Al4S3Se3 (P2/m), +1.5% uniaxial strain along [100] by HSE06@PBE → computed minimum direct band gap 1.420 eV
NaAgO (P-42m) by DFT (PBE) → computed minimum direct band gap 0.691 eV
orthorhombic hafnium germanate (Cmmm, orthorhombic) by MS2 → computed minimum direct band gap 2.052 eV
orthorhombic AgInSTe (I212121, orthorhombic), uniaxially strained by -2.25% along [010] by HSE06@PBE → computed minimum direct band gap 0.963 eV